Computed values

Q: What does r2SCAN meta-GGA give for gallium(III) oxide (space group R3m)?
A: The ΔE_f is -2.0 eV/atom.
In the lab, Ga2O3 (C2/m) shows a formation enthalpy of -1083.5 kJ/mol, or -2.2459 eV/atom (298 K).

Q: What does r2SCAN meta-GGA give for Ti2Ta5Nb (space group I4/mmm)?
A: The computed energy band gap is 0.0 eV.

Q: What does r2SCAN meta-GGA give for monoclinic digallium triselenide?
A: The elastic stiffness C44 is 21.7 GPa, the elastic stiffness C55 is 21.2 GPa, the elastic stiffness C66 is 25.4 GPa, the elastic stiffness C15 is 7.6 GPa, the elastic stiffness C25 is -8.4 GPa and the elastic stiffness C35 is -3.1 GPa.

Q: What does r2SCAN meta-GGA give for Ba2IrF8 (space group C2/m)?
A: The principal EFG component V_zz at the Ba site is 13.5 ×10²¹ V/m², the η of the EFG at Ba is 0.13, the magnitude of the Ba quadrupole coupling constant is 77.2 MHz and the highest ν_NQR(Ba) is 38.7 MHz.

Task: estimate the r2SCAN meta-GGA result for Y3Pd12Bi (space group P4/mmm).
Answer: bare intraband plasma frequency ħω_p 3.14 eV, minimum unscreened plasma energy over polarizations 2.72 eV, lowest volume plasmon energy E_p 9.43 eV, solar absorptance at zero transmittance 47 %, VLT (10 nm film) 20 % and hyperbolic bandwidth 0.00 eV

Q: What does r2SCAN shifted to the HSE06 gap give for Cs3NaNp2O9 (space group P-3m1)?
A: The threshold energy for direct absorption of 1 per micrometer is 2.98 eV, the computed excess of the optical onset over the energy gap is 0.20 eV, the threshold energy for direct absorption of 10 per micrometer is 3.72 eV, the linear absorption coefficient (direct transitions, 589 nm) is 0.00 per μm and the maximum theoretical PV efficiency for a 0.5-micrometer-thick absorber (direct absorption only) is 3.9 %.

Task: estimate the r2SCAN meta-GGA result for Ca4Cu3Ge (space group Pmm2).
Answer: Ca 3d partial density of states at the Fermi level per eV per Ca atom 0.46, Cu 3d partial density of states at the Fermi level per eV per Cu atom 0.064, Ge 4s partial density of states at the Fermi level per eV per Ge atom 0.019 and Ge 4p partial density of states at the Fermi level per eV per Ge atom 0.42

Task: estimate the r2SCAN meta-GGA result for Sr2InIrO6 (space group Fm-3m).
Answer: Ir magnetic moment 0.84 μ_B and O magnetic moment 0.12 μ_B